MS2 gives the (101̄0) surface plane of trigonal RhLiSe₂ in No. 164 (9.8 Å slab) (remark: doubtful: it includes the strain energy of another functional's geometry) an E_surf of 0.87 J m-2.

r2SCAN+SOC gives the (110) surface plane of orthorhombic Ti₃Ge in No. 63 (10.0 Å slab) (remark: doubtful: it includes the strain energy of another functional's geometry) an E_surf of 2.22 J m-2.

GGA-PBEsol gives the (110) surface plane of tetragonal Ag₂RuSc₃ in No. 123 (4.6 Å slab) an E_surf of 1.40 J m-2.

MS1 predicts that the (101̄0) surface plane of hexagonal CuCaAs in No. 189 (17.5 Å slab) (remark: doubtful: it includes the strain energy of another functional's geometry) has an E_surf of 0.92 J m-2.